First-principles data

With DFT-r2SCAN, we obtain for the (11-20) surface of RbCrSe2 (space group R3m) (3.8 Å film) a net spin moment of 0.75 Bohr magnetons per atom. Calculations on HfTe$_{4}$ (space group P4/mcc) with PET-OMat-S (machine-learned potential) yield a VRH shear modulus G of 18.71 GPa, an isotropic Young's modulus in the Voigt–Reuss–Hill (VRH) scheme of 44.25 GPa, an elastic stiffness c11 of 68.69 GPa, an elastic stiffness c12 of 5.72 GPa, an elastic stiffness c13 of 3.70 GPa and an elastic stiffness c33 of 48.49 GPa. Calculations on a (10$\bar{1}$0)-oriented surface of CdSe$_{4}$Sn$_{3}$ (space group R$\bar{3}$m) (4.8 Å film) with DFT-r2SCAN yield an E$_{vac}$ − E$_{VBM}$ of 4.65 eV. Calculations on chalcopyrite MgP$_{2}$Si with PET-OMat-S+D3(BJ) (machine-learned potential) yield an elastic stiffness c44 of 52.73 GPa, a VRH Poisson's ratio of 0.314, a polycrystalline longitudinal sound velocity of 7.176 km/s, a speed of sound (shear waves, polycrystal) of 3.737 km/s and a θ$_{D}$ from the mean sound velocity of 455.7 K. With HSE06+D3(BJ), we obtain for Se$_{3}$TeW$_{2}$ (space group P1) a calculated widest gap in the density of states around E$_{F}$ of 1.369 eV and a calculated E$_{LUMO}$ − E$_{HOMO}$ of 1.369 eV. Calculations on Sc2ZrAl6 (space group P6/mmm) with r²SCAN+SOC yield a N(E) within ~0.4 eV of E$_{F}$ of 0.346 states/eV per atom. With DFT-r2SCAN, we obtain for CuGaLaPd (space group R3m) a mean atomic volume of 20.3 A^3/atom. With DFT-PBEsol, we obtain for a (11$\bar{2}$0)-oriented surface of FrO$_{2}$Y (space group P6$_{3}$/mmc) (3.5 Å film) an E$_{vac}$ − E$_{VBM}$ of 3.86 eV. With OFR2, we obtain for BiInO$_{2}$ (space group R$\bar{3}$m) (remark: doubtful: it includes the strain energy of another functional's geometry) a formation enthalpy of -1.31 eV atom⁻¹. Calculations on a neutral Ir vacancy in HfZrIr4Zn2 (space group P4/mmm) (32-atom cell, from the pure elements) with DFT-PBEsol yield a formation energy of 1.50 eV. Calculations on a neutral calcium monovacancy in Ca$_{2}$CoIn$_{8}$ (space group P4/mmm) (33-atom cell, from the pure elements) with DFT-HSE06 (remark: doubtful: it includes the strain energy of another functional's geometry) yield a formation energy of 1.74 eV. Calculations on W2B3 (space group Imm2) with DFT-PBEsol yield a θ$_{D}$ from the mean sound velocity of 642.9 K. With r²SCAN+rVV10, we obtain for vanadium at the sulfur position in β-GaS (space group P6$_{3}$/mmc) (1 in 16) (remark: doubtful: the moment doesn't fit the electron count, so bands are partly filled on this k-mesh) a calculated E$_{LUMO}$ − E$_{HOMO}$ of 0.000 eV. Calculations on a (100)-oriented surface of MoRu$_{6}$ (space group C2/m) (8.4 Å film) with optB88-vdW (remark: doubtful: it includes the strain energy of another functional's geometry) yield a surface formation energy of 3.14 J m-2. With DFT-r2SCAN, we obtain for a neutral cobalt monovacancy (next to 7 Co, 1 Cu and 4 Ni) in Co$_{6}$CuNi$_{3}$ (space group Amm2) (30-atom cell) a N(E) within ~0.4 eV of E$_{F}$ of 0.770 states/eV per atom, a spin polarization near the Fermi level of -64.19 %, a total spin magnetic moment of the cell of 38.26 μB and a largest single-site spin moment (m$_{max}$) of 2.025 μB. With LAK, we obtain for Sn substituting for Bi in Ba2Bi (space group I4/mmm) (25% Sn) a N(E) within ~0.4 eV of E$_{F}$ of 0.401 states/eV per atom. Calculations on the (110) surface of HgF2 (space group Fm-3m) (15.7 Å film) with DFT-HSE06 yield an E$_{vac}$ − E$_{VBM}$ of 8.44 eV. Calculations on AlCu$_{3}$Ti$_{2}$ (space group Cmmm) with DFT (LDA) yield a calculated band gap of 0.00 eV. With DFT-HSE06, we obtain for copper at the germanium position (site 2 of 2) in Ge$_{3}$N$_{4}$ (space group P31c) (1 in 12) (remark: doubtful: the moment doesn't fit the electron count, so bands are partly filled on this k-mesh) a calculated widest gap in the density of states around E$_{F}$ of 2.033 eV, a calculated E$_{LUMO}$ − E$_{HOMO}$ of 0.000 eV, a total spin magnetic moment of the cell of 2 μB and a largest single-site spin moment (m$_{max}$) of 0.694 μB. With DFT-r2SCAN, we obtain for Na substituting for Co in B2 CoGa (space group Pm-3m) (1 in 16) (remark: doubtful: the cells may be in different spin or electronic states, so their differences needn't come from the stated change) a N(E) within ~0.4 eV of E$_{F}$ of 0.485 states/eV per atom. Calculations on a neutral antimony monovacancy in GaGe$_{2}$Sb (space group I$\bar{4}$2d) (32-atom cell, from the pure elements) with DFT-PBEsol yield a formation energy of 2.70 eV. With DFT-r2SCAN, we obtain for gold at the magnesium position in GeMg$_{2}$N$_{4}$Sn (space group Pmn2$_{1}$) (1 in 8) a length of lattice vector a of 6.550 angstrom, a cell length b of 5.938 angstrom, a c-axis length of 5.323 angstrom, an avg. dopant–NN distance (4 neighbors) of 2.282 angstrom and a change in cell volume per atom of 1.569 %. Calculations on antimony at the germanium position in GeLa$_{2}$Rh$_{3}$ (space group P6$_{3}$/mmc) (1 in 6) with optB86b-vdW (remark: doubtful: it includes the strain energy of another functional's geometry) yield a substitution energy E$_{sub}$ of 0.00 eV. With DFT-PBEsol, we obtain for neutral iron on the nickel site (next to 5 Co, 3 Fe and 4 Ni) in Co$_{5}$Fe$_{2}$Ni$_{5}$ (space group C2/m) (36-atom cell) a N(E) within ~0.4 eV of E$_{F}$ of 1.056 states/eV per atom, a spin polarization near the Fermi level of -54.03 %, a total spin magnetic moment of the cell of 51.47 μB and a largest single-site spin moment (m$_{max}$) of 2.673 μB.